MnV2O5 (space group Cmcm) by r2SCAN+U => density 4.30 g/cm3, E_compound − E_competing phases 24 meV per atom